Simulation summary

Formula & Case & Functional & Remark & Substitutional Al energy relative to the most stable Al site there [eV] & Substitutional aluminum–copper vacancy pair energy relative to the most stable aluminum state there [eV] & Energy difference between the Al interstitial or interstitialcy and the most stable state of Al there [eV] \\
\hline
Al diffusion along the coincidence interface of Cu(111) with Ru(0001) & matched at 13:12 surface cells, rotated by 16.1°, Ru strained by -2.7% and -2.7% & r²SCAN & this method missed its lab check; an idealized interface & 0.00 & 0.74 & 2.06 \\